| Formula | Symmetry | System | Functional | Remark | Result | observed |
|---|---|---|---|---|---|---|
| ScTa | No. 164 | - | rSCAN | - | density of states within about 0.2 eV of the Fermi level 1.095 states/eV per atom; mean Fermi velocity 2.280 10⁵ m/s | - |
| Pb3Hf2SnO9 | No. 123 | at a pressure of 3 GPa | r2SCAN meta-GGA | - | volume 13.6 Å³ per atom | - |
| SrAl2SnO6 | No. 44 | - | PBE+U | - | mean electron effective mass 0.29 electron masses | - |
| rutile VO2 | - | uniaxially strained by +3% along [100], zero transverse strain | DFT (PBEsol) | - | density of states within about 0.2 eV of the Fermi level 0.530 states/eV per atom; spin polarisation near the Fermi level 84.97 %; largest spin moment on one atom 0.811 μB; energy relative to the unstrained cell 8.552 meV/atom; uniaxial stress, positive in tension 9.437 GPa | - |
| Ta3Al3C5 | No. 194 | - | SevenNet-l3i5 (machine-learned potential) | - | volume 11.3 Å³ per atom | - |
| Cs2TaNbO6 | No. 123 | - | DFT (PBEsol) | - | calculated smallest direct gap 1.342 eV | - |
| CoMnO3 | No. 148 | +3% strain applied along the [0001] axis | AM05 | - | net magnetic moment 0.00 μB per atom | unstrained CoMnO3 (ilmenite, R-3): saturation moment per atom = 0.144 μB (extrapolated to 0 K and infinite field) |
| MgZnF4 | Cmmm | -2.25% biaxial strain in the (001) plane, other dimensions held | DFT-LDA | doubtful | mean in-plane stress, positive in tension -6.789 GPa | - |
| V2CrN3 | No. 71 | - | DFT (PBE) | doubtful | density of states within about 0.2 eV of the Fermi level 0.721 states/eV per atom; spin polarisation near the Fermi level -38.49 %; largest spin moment on one atom 2.110 μB | - |
| CdSnSb2 | No. 156 | +3% strain applied along the [0001] axis | DFT (PBEsol) | - | lattice constant a 4.563 Å; lattice constant c 7.693 Å; density 5.683 g/cm³; mean distance to the nearest neighbour 2.795 Å; shortest distance from Cd to its first shell of neighbours 2.731 Å; longest distance from Cd to its first shell of neighbours 2.929 Å | - |
| K3ClI2 | P-3m1 | +1.2% biaxial strain in the (11-20) plane | r2SCAN meta-GGA | without LO-TO splitting | highest zone-center phonon frequency 151 cm⁻¹ | - |
| Li2TaSbO6 | No. 146 | - | TPSS | - | hole mass (harmonic mean over directions) 2.173 m_e | - |